First-principles data

r2SCAN molecular dynamics gives the recoil ejection of HfCl(OH2) from the surface of amorphous HfO2 with 6.7 OH per nm², then modified (added HCl: 3.3 per nm²) (kick along the outward normal to the group fragment of 1 Hf, 1 Cl, 1 O and 2 H as a whole, which has 5 Hf-O bonds to the surface and whose Hf lies 2.37 Å below the highest atom, 1.19 nm² cell at 0 K, one trajectory after a recoil of 11.6 eV, the departing fragment being the kicked atoms with any ligands that hung on them, less any that have broken away) (remark: may be off, as the trajectory didn't conserve energy well; a learned potential made the glass) a normal kinetic energy of the departing fragment at 283.3 fs of 0.31 eV, a normal kinetic energy of the departing fragment at 380.8 fs of 0.30 eV and a normal kinetic energy of the departing fragment at 430.3 fs of 0.46 eV.
r2SCAN molecular dynamics predicts that the recoil ejection of GaCl from the surface of amorphous InGaZnO₄ slab, bare before 7.7 HCl per nm² were added (kick along the outward normal to the group GaCl as a whole with ligands that it shared with its neighbours, which has 3 Ga-O, 1 Ga-Cl and 1 Cl-Zn bonds to the surface and whose Ga lies 4.11 Å below the highest atom, 1.16 nm² cell at 0 K, one trajectory after a recoil of 12.54 eV, the departing fragment being the kicked atoms with any ligands that hung on them, less any that have broken away) (remark: may be off, as the trajectory didn't conserve energy well; a learned potential made the glass) has a normal kinetic energy of the departing fragment at 11.8 fs of 10.53 eV, a normal kinetic energy of the departing fragment at 23.8 fs of 8.41 eV, a normal kinetic energy of the departing fragment at 37.3 fs of 6.85 eV, a normal kinetic energy of the departing fragment at 50.8 fs of 5.46 eV, a normal kinetic energy of the departing fragment at 68.8 fs of 4.25 eV and a normal kinetic energy of the departing fragment at 87.68 fs of 2.90 eV.
r2SCAN molecular dynamics predicts that the recoil ejection of GaCl from the surface of GaN(0001), with three Cl for every four top Ga atoms (kick along the outward normal to the group GaCl as a whole with ligands that it shared with its neighbours, which has 3 Ga-N, 1 Ga-Cl and 1 Cl-Ga bonds to the surface and whose Ga lies 2.12 Å below the highest atom, 1.05 nm² cell at 0 K, one trajectory after a recoil of 8.724 eV, the departing fragment being the kicked atoms with any ligands that hung on them, less any that have broken away) (remark: may be off, as the trajectory didn't conserve energy well) has a normal kinetic energy of the departing fragment at 14.48 fs of 7.15 eV, a normal kinetic energy of the departing fragment at 30.21 fs of 4.52 eV, a normal kinetic energy of the departing fragment at 49.86 fs of 2.53 eV, a normal kinetic energy of the departing fragment at 75.12 fs of 1.58 eV, a normal kinetic energy of the departing fragment at 106 fs of 0.94 eV and a normal kinetic energy of the departing fragment at 148.1 fs of 0.79 eV.